When CaCdO2 in Pmma, #51 (start: HSE06) is calculated with G₀W₀@HSE06 (with r2SCAN's spin-orbit coupling added), the least direct gap by G0W0 from HSE06 with spin-orbit coupling is 3.94 eV and the excess of the least direct gap over the band gap by G0W0 from HSE06 with spin-orbit coupling is 0.92 eV.